Task: estimate the DFT-r2SCAN result for SnPd15Te16 (P-3m1).
Answer: N(E) within ~0.4 eV of E_F 0.517 states/eV per atom

Q: What does DFT-r2SCAN give for a Si-for-Ge substitution (SiGe) in clinoenstatite-type MgGeO3 (substitution level 1/8)?
A: The substitution energy E_sub is -3.47 eV.